Simulation summary

With harmonic transition-state theory on RPBE//rev-vdW-DF2, we obtain for the step HCOOH* → HCO* + OH* on the (111) surface of rhodium precovered with 1.9 (Cp) per nm² (simulation cell of 1.57 nm² in the surface plane) (remark: any barrier to entering the layer is left out) a log10 of the reactive sticking coefficient at 300 °C, neglecting site blocking by the layer of -12.0.

With r2SCAN meta-GGA, we obtain for C-site F neighboring Si-site Mg (F<sub>C</sub>–Mg<sub>Si</sub>) in 4H-silicon carbide (space group P6<sub>3</sub>mc, No. 186) (4H polytype, -1 charge state, at the C site with 4 Si neighbors at 1.89 Å and the Si site with 4 C neighbors at 1.89–1.90 Å) (remark: such values missed their lab check) a mean initial-state Si 2p binding energy shift of 2 atoms at 3.2 Å from the defect centre, relative to the pristine crystal of -0.64 eV, a Si 2p XPS binding energy shift from the pristine host (initial-state approximation, one atom 3.4 Å away from the defect center) of -0.62 eV, a mean initial-state Si 2p binding energy shift of 2 atoms at 3.7 Å from the defect centre, relative to the pristine crystal of -0.64 eV, a Si 2p XPS binding energy shift from the pristine host (initial-state approximation, one atom 3.8 Å away from the defect center) of -0.57 eV and a C 1s XPS binding energy shift from the pristine host (initial-state approximation, one atom 3.8 Å away from the defect center) of 0.08 eV.

Calculations on an O atom (bonded to 2 Ga and 1 Zn at 1.81 to 1.92 Å) in amorphous Ga-Zn oxide (Ga:Zn = 2:1) (defect-free, quenched sample 5) with r2SCAN with semicore states (remark: such values missed their lab check; a learned potential made the glass) yield a nuclear quadrupole coupling constant C_Q of ¹⁷O of 5.32 MHz.

With LAK ΔSCF on r2SCAN geometries, we obtain for an O atom (of a hydroxyl; neighbours Zn at 2.01 Å (which has 4 O), Zn at 2.11 Å (4 O), In at 2.21 Å (6 O); H at 0.975 Å; 0.98 Å from the defect) at interstitial H (charge -1; as a hydroxyl; nearest metals In at 2.4 Å, Zn at 2.5 Å, Zn at 2.5 Å, In at 2.6 Å and Zn at 3.4 Å) in In-Zn-O in the amorphous phase (In:Zn at. ratio 1:2) (remark: a learned potential made the glass; it may ionize in a larger cell; metals trap two of the electrons, and in HSE06 such forms are almost never as stable as charge +1; without the cell's charged background, about 0.2 eV higher per unit of positive charge) an O 1s XPS binding energy shift vs. the mean over O atoms in the defect-free film of 1.79 eV.

With optB88-vdW//rev-vdW-DF2, we obtain for the reaction Pt(CH3)2(cod)(g) + CH3CH2OH(g) → Pt(s) + cod(g) + CH3CHO(g) + 2 CH4(g) (cod: 1,5-cyclooctadiene) (remark: this method missed its lab check, putting depositions too far uphill) a ΔE<sub>el</sub> for the reaction of -0.90 eV, a ΔG at 200 °C with each gas at 1 bar of -2.48 eV, a ΔG at 300 °C with each gas at 1 bar of -2.78 eV and a ΔG at 400 °C with each gas at 1 bar of -3.07 eV.

With PBEsol on HSE06 geometries, we obtain for Ag on Ga's site in zinc-blende GaAs (space group F-43m) (charge -1, spin 1/2, about C1 symmetry, nucleus: Ga with 4 As at 2.42 to 2.46 Å, 2.42 Å from the atom with the most spin) (remark: sensitive to the k-mesh) a Voronoi spin population of the atom of 0.004 electrons.

With r2SCAN meta-GGA, we obtain for B in an interstitial position (B<sub>i</sub>) in niobium carbide (space group Fm-3m, No. 225) (B at its preferred site, with 3 C and 1 Nb in its coordination shell) a minimum B-C distance of 1.66 Å, a minimum B-Nb distance of 2.09 Å and a shortest distance from B to any Nb site of the undistorted host lattice of 1.62 Å.

With r2SCAN+rVV10, we obtain for the ligand transfer Cl* + Sn(acac)2 → acac* + SnCl(acac), which hands acac to a top Ni atom (originally bonded to 5 Cl) on NiCl2(10-14) (1.44 nm² cell) (remark: crowded by its periodic images) a ΔZPE of adsorption before reaction of 0 eV.

Calculations on Ga-site Zr (Zr<sub>Ga</sub>) in 3C-gallium phosphide (μ<sub>tot</sub>(q = +1) = 0 μB, μ<sub>tot</sub>(q = 0) = 1 μB) with HSE06 hybrid DFT (remark: such values missed their lab check) yield a PL FWHM (0 K, electron capture, initial charge +1) of 0.13 eV and an emission linewidth at 0 K for hole capture by the 0 charge state of 0.13 eV.

With r2SCAN meta-GGA, we obtain for a substitutional Ca atom (Ca<sub>Ti</sub>) in titanium (space group P6<sub>3</sub>/mmc, No. 194) (remark: not checked against measurements) a heat of solution of Ca from bulk calcium of 2.13 eV.

Calculations on the etch step (*O)3Si(OCH3) + HF(g) → (*O)2SiF(OCH3) + *OH (HF breaking the Si-O back bond) on α-cristobalite SiO<sub>2</sub>(101) slab terminated by 4.9 single Si–OH groups per nm² of surface (periodic slab with a lateral area of 1.63 nm²) with r2SCAN+rVV10 (remark: the product has a lower form) yield a change in zero-point energy from the separated reactants to the product of 0.10 eV.

With HISS, we obtain for an As dangling bond (backed by one As, one Ga and one In) with added NH<sub>2</sub> near the interface of Al<sub>2</sub>O<sub>3</sub> on As-terminated In<sub>0.5</sub>Ga<sub>0.5</sub>As(001) (interface 2: In<sub>0.5</sub>Ga<sub>0.5</sub>As(001)/Al<sub>2</sub>O<sub>3</sub>, lower In<sub>0.5</sub>Ga<sub>0.5</sub>As face, As termination, 1.3 Å into In<sub>0.5</sub>Ga<sub>0.5</sub>As) (remark: one site in one model; shallow levels aren't counted; a lower structure may be missing; the passivant also bonds to other atoms; its depth differs with its charge) a charge state with the lowest formation energy at every Fermi level in the In<sub>0.5</sub>Ga<sub>0.5</sub>As gap of 0.00 e.